Simulation summary

crystal; system; theory; remark; Ea(molecular desorption, 250 °C) in the Arrhenius rate law [eV]; log10 of the molecular desorption rate constant in s⁻¹ at 150 °C; log10 of the molecular desorption rate constant in s⁻¹ at 250 °C; log10 of the molecular desorption rate constant in s⁻¹ at 350 °C
amorphous SiO2 with 4.1×10¹⁴ OH/cm²; "(ethylcyclopentadienyl)(pyrrolyl)ruthenium adsorbed on a full inhibitor layer of bis(dimethylamino)dimethylsilane (bound by SiMe2(NMe2)2 + H* → SiC4H12N* + C2H7N; 2.1 per nm²), slab cell with a surface area of 1.45 nm²"; transition-state theory on optB88-vdW//r2SCAN+rVV10; "not checked against measurements; one patch of a glass that a learned potential made; the slab has a lower form; with estimated vibrations"; 0.85; 7.8; 9.8; 11.1